First-principles data

r²SCAN+rVV10 gives SiH3F (space group P21/c, #14) a mean electron effective mass of 0.82 electron masses.